Calculated properties

Interstitial Cl neighboring a substitutional Sn atom in diamond cubic Si was studied in DFT-HSE06, where its spin magnetic moment in the 0 charge state equals 1 μ_B.